{"compound": "N2OSiTi", "space_group": "No. 1", "system": "neutral nitrogen vacancy (next to 1 Si and 2 Ti), calculated in a cell of 30 atoms", "method": "DFT (PBE)", "net magnetic moment of the simulation cell (spin only) [μB]": 1, "largest single-site spin moment (m_max) [μB]": 0.557}
{"compound": "LaLuO6Y2", "space_group": "No. 156", "system": "substitutional strontium on the yttrium site (4-fold site), sublattice concentration 1/6", "method": "DFT (PBE)", "remark": "doubtful", "net magnetic moment of the simulation cell (spin only) [μB]": 0.998}
{"compound": "Ag2O7P2Pd", "space_group": "No. 15", "system": "substitutional fluorine on the oxygen site (site 2 of 4), sublattice concentration 1/14", "method": "revPBE", "remark": "doubtful", "net magnetic moment of the simulation cell (spin only) [μB]": 1, "largest single-site spin moment (m_max) [μB]": 0.361}
{"compound": "AlAs", "system": "neutral aluminum antisite on the arsenic site, calculated in a cell of 32 atoms", "method": "DFT (PBE)", "net magnetic moment of the simulation cell (spin only) [μB]": 1.99, "largest single-site spin moment (m_max) [μB]": 0.239}
{"compound": "tetragonal YOCl", "space_group": "P4/nmm", "system": "neutral Cl vacancy, 24-atom cell", "method": "DFT (PBEsol)", "remark": "doubtful", "net magnetic moment of the simulation cell (spin only) [μB]": 1}
{"compound": "ZnGaAlO4", "space_group": "Imma", "system": "Li substituting for Zn, 1 in 4", "method": "DFT (r2SCAN)", "net magnetic moment of the simulation cell (spin only) [μB]": 1, "largest single-site spin moment (m_max) [μB]": 0.124}
{"compound": "Ca2Nb2O7", "space_group": "Fd-3m", "system": "Zr substituting for Nb, 1 in 8", "method": "DFT (PBEsol)", "remark": "doubtful", "net magnetic moment of the simulation cell (spin only) [μB]": 1}
{"compound": "B1 FNa", "system": "substitutional mercury on the sodium site, sublattice concentration 1/16", "method": "vdW-DF2", "remark": "doubtful: a missing or small moment may come from starting with too little spin, or none", "net magnetic moment of the simulation cell (spin only) [μB]": 0.000, "largest single-site spin moment (m_max) [μB]": 0.000}
{"compound": "Al2SeS", "space_group": "P-6m2", "system": "Pb substituting for Al (next to 1 Al and 3 S), 1 in 16", "method": "PBE+D3(BJ)", "remark": "doubtful", "net magnetic moment of the simulation cell (spin only) [μB]": 0.339, "largest single-site spin moment (m_max) [μB]": 0.009}
{"compound": "Ga2N3Sc", "space_group": "No. 186", "system": "substitutional cadmium on the gallium site (site 1 of 2), with 25% cadmium", "method": "r2SCAN+D3(BJ)-ATM", "net magnetic moment of the simulation cell (spin only) [μB]": 1, "largest single-site spin moment (m_max) [μB]": 0.712}
{"compound": "Ga6In2S3Se5", "space_group": "No. 156", "system": "neutral indium antisite on the sulfur site (site 2 of 3), calculated in a cell of 48 atoms", "method": "PBE+D3(BJ)", "net magnetic moment of the simulation cell (spin only) [μB]": 1.001, "largest single-site spin moment (m_max) [μB]": 0.149}
{"compound": "alpha-Ge3N4", "system": "neutral nitrogen vacancy (site 2 of 4), calculated in a cell of 28 atoms", "method": "optB88-vdW", "remark": "doubtful", "net magnetic moment of the simulation cell (spin only) [μB]": 0.450, "largest single-site spin moment (m_max) [μB]": 0.055}